With DFT (r2SCAN), we obtain for an O atom (bonded to 1 In, 1 Ga and 2 Zn; 2.59 Å from the defect) at an O vacancy holding one H (charge -1; as H on metal; the missing O was bonded to 2 In, 1 Ga and 1 Zn; nearest metals Zn at 1.9 Å, Ga at 2.0 Å, In at 2.6 Å, In at 2.8 Å and Ga at 3.2 Å) in InGaZnO4 (amorphous, low density, 5.53 g/cm³) (remark: such values missed their lab check; a learned potential made the glass; metals trap two of the electrons, and in HSE06 such forms are almost never as stable as charge +1; the sign means little, as η is near 1) a C_Q(¹⁷O) of 3.23 MHz and an EFG asymmetry parameter η of 0.95.